Simulation summary

Formula	Space group	Functional	Magnetization M [μB per atom]
NaCrCl4	C2/c	r²SCAN+U+rVV10	0.5